Computed values

ScAlO₃ (scandium aluminate) (R32, #155), V_O⁰ defect (next to 2 Al), 40-atom supercell, referenced to the pure elements
functional: r2SCAN meta-GGA
formation energy: 7.30 eV

SnS (tin(II) sulfide) (Pnma, #62), (010) surface, film 8.1 angstroms in thickness
functional: DFT (PBE)
remark: doubtful: it includes the strain energy of another functional's geometry
surface energy per unit area: 0.30 J m⁻²

CdZn2O3 (Cm), Mn substituting for Zn (site 4 of 4), 12.5% Mn
functional: DFT (PBEsol)
remark: doubtful: the moment doesn't fit the electron count, so bands are partly filled on this k-mesh
M_tot per cell: 4.778 μB
largest on-site spin moment: 3.607 μB

Hf3ZrO8 (P-42m), neutral Hf vacancy (site 1 of 2), 24-atom cell, from the pure elements
functional: MACE-MPA-0 (machine-learned potential)
formation energy: 16.06 eV